Simulation summary

We ran CCSD(T)//ωB97X-D3(BJ) on the Os(OH)2⁻ + OH channel of dissociative attachment to Os(OH)3 in the gas phase (remark: not checked against measurements) and found that its thermochemical threshold energy at 0 K is 1.85 eV.
When the electron-attachment-induced cleavage of vapor-phase CoCl2(NH2) into neutral CoCl(NH2) and the atomic chlorine anion is calculated with CCSD(T)//ωB97X-D3(BJ) (remark: not checked against measurements), the thermochemical threshold energy at 0 K is -1.28 eV.
When dissociative electron capture by gaseous TaF3Cl2 to give TaF2Cl2⁻ and atomic fluorine is calculated with CCSD(T)//ωB97X-D3(BJ) (remark: not checked against measurements), the thermochemical threshold energy at 0 K is 3.63 eV.
We ran r2SCAN-D4//ωB97X-D3(BJ) on the gas-phase ion-pair formation e⁻ + BCl2(NHMe) → BCl(NHMe)⁺ + Cl⁻ + e⁻ (remark: not checked against measurements) and found that its thermochemical threshold energy at 0 K is 8.22 eV.
We ran ωB97M-V//ωB97X-D3(BJ) on the gas-phase ion-pair formation e⁻ + HfCl2(OiPr) → HfCl2⁻ + OiPr⁺ (rearranged) + e⁻ (remark: not checked against measurements) and found that its thermochemical threshold energy at 0 K is 9.49 eV.
We ran CCSD(T)//ωB97X-D3(BJ) on dissociative electron capture by gaseous CFClI to give CFCl⁻ and atomic iodine (remark: not checked against measurements) and found that its thermochemical threshold energy at 0 K is 0.15 eV.
We ran CCSD(T)//ωB97X-D3(BJ) on the gas-phase dissociative ionization e⁻ + SnH3(NHMe) → SnH2(NHMe)⁺ + H + 2 e⁻ (remark: not checked against measurements) and found that its thermochemical threshold energy at 0 K is 9.77 eV.
We ran PBE0-D3(BJ)//ωB97X-D3(BJ) on the gas-phase dissociative ionization e⁻ + CF3CHFCHF2 → CHF2CHCF3⁺ (rearranged) + F + 2 e⁻ (parent molecule: 1,1,1,2,3,3-hexafluoropropane) and found that its thermochemical threshold energy at 0 K is 13.62 eV.
We ran PBE0-D3(BJ)//ωB97X-D3(BJ) on dissociative electron capture by gaseous NbOCl3 to give NbOCl2⁻ and atomic chlorine (remark: not checked against measurements; a ground state's spin is unsure) and found that its thermochemical threshold energy at 0 K is 2.35 eV.
When the gas-phase dissociative electron attachment e⁻ + ZrCl3(OSiH3) → ZrCl2(OSiH3) + Cl⁻ is calculated with PBE0-D3(BJ)//ωB97X-D3(BJ) (remark: not checked against measurements), the thermochemical threshold energy at 0 K is 1.43 eV.
When the gas-phase dissociative electron attachment e⁻ + SiH3Ph → SiH3 + Ph⁻ is calculated with PBE0-D3(BJ)//ωB97X-D3(BJ) (remark: not checked against measurements), the thermochemical threshold energy at 0 K is 3.07 eV.
When dissociative electron ionisation of isolated GaH(NH2) (products: GaH, NH2⁺, 2 e⁻) is calculated with r2SCAN-D4//ωB97X-D3(BJ) (remark: not checked against measurements), the thermochemical threshold energy at 0 K is 13.36 eV.
We ran PBE0-D3(BJ)//ωB97X-D3(BJ) on electron-impact cracking of InCl2(OCH2CF3) gas to InCl(OCH2CF3)⁺ + Cl + 2e⁻ (remark: not checked against measurements) and found that its thermochemical threshold energy at 0 K is 11.39 eV.
We ran B2GP-PLYP-D3(BJ)//ωB97X-D3(BJ) on the reaction Rh(SiH3)(g) + e⁻ → Rh(g) + SiH3⁺(g) + 2e⁻ (remark: not checked against measurements; a ground state's spin is unsure; an atom's spin-orbit lowering may be too small) and found that its thermochemical threshold energy at 0 K is 10.85 eV.
We ran B2GP-PLYP-D3(BJ)//ωB97X-D3(BJ) on neutral loss of C2H4 on electron ionization of gaseous Mo(C2H4)(CO) (products: Mo(CO)⁺ + C2H4 + 2 e⁻) (remark: not checked against measurements; a ground state's spin is unsure) and found that its thermochemical threshold energy at 0 K is 7.90 eV.
When the gas-phase dissociative electron attachment e⁻ + W(tBu)Cl5 → WCl5 + tBu⁻ is calculated with r2SCAN-D4//ωB97X-D3(BJ) (remark: not checked against measurements), the thermochemical threshold energy at 0 K is 0.75 eV.